First-principles data

[HSE06 hybrid DFT] orthorhombic V3AsN in #63: near-Fermi-level density of states (DOS, window half-width ≈ 0.4 eV) = 0.516 states/eV per atom
[r2SCAN meta-GGA] tetragonal Y2IrNi3Ga4 in #115: near-Fermi-level density of states (DOS, window half-width ≈ 0.4 eV) = 0.574 states/eV per atom
[r²SCAN+SOC] ZrRu2Sn in Fm-3m, Al substituting for Sn, 1 in 8: near-Fermi-level density of states (DOS, window half-width ≈ 0.4 eV) = 0.267 states/eV per atom
[HSEsol] Zr2Si in I4/mcm, Ni substituting for Zr, 1 in 16: near-Fermi-level density of states (DOS, window half-width ≈ 0.4 eV) = 0.475 states/eV per atom
[HSE06 hybrid DFT] Rb2LaOsO6 in Fm-3m: near-Fermi-level density of states (DOS, window half-width ≈ 0.4 eV) = 0.385 states/eV per atom
[r2SCAN meta-GGA] Y2AgGe2 in P4/mbm, neutral Ge-on-Ag antisite, 30-atom cell: near-Fermi-level density of states (DOS, window half-width ≈ 0.4 eV) = 0.368 states/eV per atom
[r²SCAN-L] HfMoSb in I4/mmm: near-Fermi-level density of states (DOS, window half-width ≈ 0.4 eV) = 0.323 states/eV per atom
[DFT (PBEsol)] Fe2CoAl4 in I4/mmm, Sn substituting for Al, 1 in 16 (remark: doubtful: the average over energy may be far from the value at the Fermi level itself, and can even change the other way): near-Fermi-level density of states (DOS, window half-width ≈ 0.4 eV) = 0.672 states/eV per atom
[r²SCAN+SOC] tetragonal Sc2ZrGaN in #123, neutral Sc self-interstitial, 40 atoms per supercell: near-Fermi-level density of states (DOS, window half-width ≈ 0.4 eV) = 0.558 states/eV per atom
[WC] tetragonal NbRh in #123: near-Fermi-level density of states (DOS, window half-width ≈ 0.4 eV) = 0.848 states/eV per atom
[DFT (PBEsol)] hexagonal CaNi3Cu2 in #191: near-Fermi-level density of states (DOS, window half-width ≈ 0.4 eV) = 0.960 states/eV per atom
[vdW-DF-cx] rhombohedral Co3AuSb12 in #148: near-Fermi-level density of states (DOS, window half-width ≈ 0.4 eV) = 0.441 states/eV per atom
[r2SCAN meta-GGA] tetragonal Co4ZnGa3 in #123: near-Fermi-level density of states (DOS, window half-width ≈ 0.4 eV) = 0.437 states/eV per atom
[r2SCAN meta-GGA] L12 TiCo3 in #221, Zr at the Ti position, 1 of 8 replaced (remark: doubtful): near-Fermi-level density of states (DOS, window half-width ≈ 0.4 eV) = 0.754 states/eV per atom, DOS spin polarization near EF = -86.49 %, net spin magnetization integrated over the cell = 23.05 Bohr magnetons, maximum site-projected spin moment = 1.367 Bohr magnetons
[r2SCAN meta-GGA] Pd3Au2In2Sn in R3m, Pt substituting for Pd (next to 4 Au, 4 In and 3 Pd), 8.33% Pt: near-Fermi-level density of states (DOS, window half-width ≈ 0.4 eV) = 0.334 states/eV per atom
[HISS] tetragonal Y4PtIn3 in #123, Au at the Pt position, 1 of 4 replaced: near-Fermi-level density of states (DOS, window half-width ≈ 0.4 eV) = 0.430 states/eV per atom
[HSE06+D3(BJ)] Zr3Se2Te4 in P-3m1: near-Fermi-level density of states (DOS, window half-width ≈ 0.4 eV) = 0.176 states/eV per atom
[DFT (PBEsol)] hexagonal MnSe(11-20) surface in #194, 9.4 Å thick (remark: not the ground state): near-Fermi-level density of states (DOS, window half-width ≈ 0.4 eV) = 0.823 states/eV per atom, DOS spin polarization near EF = -12.69 %, maximum site-projected spin moment = 3.671 Bohr magnetons
[TM] cubic Au4MgIn7 in #227, far configuration: near-Fermi-level density of states (DOS, window half-width ≈ 0.4 eV) = 0.326 states/eV per atom
[r2SCAN meta-GGA] T′-La2CuO4 in #139, Sc at the La position, 1 of 10 replaced: near-Fermi-level density of states (DOS, window half-width ≈ 0.4 eV) = 0.127 states/eV per atom
[HSE06 hybrid DFT] tetragonal LaRhGa5 in #123, In at the Ga position (12-fold site), 1 of 20 replaced: near-Fermi-level density of states (DOS, window half-width ≈ 0.4 eV) = 0.269 states/eV per atom
[rev-vdW-DF2] RuCo2Ni3Al6 in I4mm, neutral Ni vacancy (site 2 of 3), 24-atom cell: near-Fermi-level density of states (DOS, window half-width ≈ 0.4 eV) = 0.546 states/eV per atom, net spin magnetization integrated over the cell = 0.013 Bohr magnetons, maximum site-projected spin moment = 0.009 Bohr magnetons
[r²SCAN+SOC] Nb3MoN4 in P-6m2, neutral N vacancy (next to 3 Mo and 3 Nb), 32-atom cell: near-Fermi-level density of states (DOS, window half-width ≈ 0.4 eV) = 0.330 states/eV per atom
[DFT-LDA] rhombohedral Hf8C5N3 in #166, neutral Hf vacancy (next to 4 C and 2 N), 32 atoms per supercell: near-Fermi-level density of states (DOS, window half-width ≈ 0.4 eV) = 0.176 states/eV per atom